| crystal | symmetry | case | method | result |
|---|---|---|---|---|
| rhombohedral AlF3 | - | silicon replacing fluorine (Si_F) | HSE06 hybrid DFT | Si–Al nearest-neighbour bond length for charge -3 2.26 Å; off-center displacement of Si (charge state -3) 1.06 Å |
| wurtzite AlN | P63mc | Si on N's site | r2SCAN meta-GGA | Si–Al nearest-neighbour bond length for charge -1 2.18 Å; off-center displacement of Si (charge state -1) 0.01 Å |